w-GaN(0001) capacitor with LaO-terminated LaNiO3(001) electrodes under short-circuit boundary conditions, 8 cation planes, cubic perovskite LaNiO3 electrodes strained to the film, single domain
functional: r2SCAN+rVV10
remark: not checked against measurements
avg. out-of-plane polar cation–anion offset (bulk): 0.64 angstrom